First-principles data

Q: What does HSE06+TS give for Ge2As2Se5 (P-3m1) (scheme: MBD-FI, parts: layers)?
A: The HSE06+TS exfoliation energy is 13.9 meV/Å^2.

Task: estimate the HSE06+TS result for beta-indium monoselenide (scheme: MBD-FI, parts: layers).
Answer: HSE06+TS exfoliation energy 17.8 meV/Å^2

Q: What does HSE06+TS (on r²SCAN+rVV10's structures) give for InGeSe (R-3m, rhombohedral) (scheme: MBD-FI, parts: layers)?
A: The HSE06+TS exfoliation energy is 18.8 meV/Å^2.